MACE-MPA-0 (machine-learned potential) run on Ba₂NiCu (R3m, No. 160) finished: formation energy per atom = -0.03 eV atom⁻¹
DFT-PBEsol run on Hf₂ZrTiN₂ (Amm2, No. 38) finished: formation energy per atom = -1.36 eV atom⁻¹
DFT-HSE06 run on Hf3Ti2W (Cmmm) finished: formation energy per atom = 0.17 eV atom⁻¹
DFT-PBEsol run on PbRuTeO₆ (P312, No. 149) finished: formation energy per atom = -1.10 eV atom⁻¹
MS1 run on HfV2WN2 (P4mm) (remark: doubtful: it includes the strain energy of another functional's geometry) finished: formation energy per atom = -0.69 eV atom⁻¹
PET-OMat-S (machine-learned potential) run on SrRuZnP (P4/nmm, No. 129) finished: formation energy per atom = -0.62 eV atom⁻¹
AM05 run on Sc₅SiSe₂S₂ (C2/m, No. 12) (remark: doubtful: it includes the strain energy of another functional's geometry) finished: formation energy per atom = -1.57 eV atom⁻¹
r2SCAN+rVV10 run on MgSc₅Cu₆ (Immm, No. 71) (remark: doubtful: it includes the strain energy of another functional's geometry) finished: formation energy per atom = -0.24 eV atom⁻¹
DFT-PBEsol run on TaMo2BC (Pmc21) finished: formation energy per atom = -0.14 eV atom⁻¹
DFT-PBEsol run on HfRuNiSi₂ (I4̄m2, No. 119) finished: formation energy per atom = -0.77 eV atom⁻¹
PET-MAD-S 1.6 (machine-learned potential) run on InGa4AsSb4 (Imm2) finished: formation energy per atom = -0.27 eV atom⁻¹
DFT-PBEsol run on Zr₄Ag₄Si₅Ge₃ (I4̄2m, No. 121) finished: formation energy per atom = -0.45 eV atom⁻¹
DFT-HSE06 run on Cu₂SiS₂Se (Imm2, No. 44) finished: formation energy per atom = -0.53 eV atom⁻¹
DFT-PBEsol run on Ni3Cu2Ga (P-3m1) finished: formation energy per atom = -0.18 eV atom⁻¹
SevenNet-l3i5 (machine-learned potential) run on NbV2B6 (R-3m) finished: formation energy per atom = -0.70 eV atom⁻¹
WC run on Fe₃PtNi₄ (Cmmm, No. 65) (remark: doubtful: it includes the strain energy of another functional's geometry) finished: formation energy per atom = -0.10 eV atom⁻¹
DFT-r2SCAN run on Hf5RhSb2 (I4/mcm) finished: formation energy per atom = -0.61 eV atom⁻¹
MACE-MPA-0 (machine-learned potential) run on Hg₃Se₂Te (P31m, No. 157) finished: formation energy per atom = -0.20 eV atom⁻¹
DFT-r2SCAN run on CdZnS₂ (P4̄m2, No. 115) finished: formation energy per atom = -0.89 eV atom⁻¹
AM05 run on Ta₃V₃RhNi (R3, No. 146) (remark: doubtful: it includes the strain energy of another functional's geometry) finished: formation energy per atom = -0.20 eV atom⁻¹
DFT (LDA) run on Ba₂SH₂ (P3̄m1, No. 164) (remark: doubtful: it includes the strain energy of another functional's geometry) finished: formation energy per atom = -1.23 eV atom⁻¹
DFT-r2SCAN run on Co₈Ni₃ (C2/m, No. 12) finished: formation energy per atom = -0.02 eV atom⁻¹
BLYP run on MnRh2Al3 (P4/mmm) (remark: doubtful: it includes the strain energy of another functional's geometry) finished: formation energy per atom = -0.75 eV atom⁻¹
SevenNet-l3i5 (machine-learned potential) run on ScV2B6 (P6/mmm) finished: formation energy per atom = -0.80 eV atom⁻¹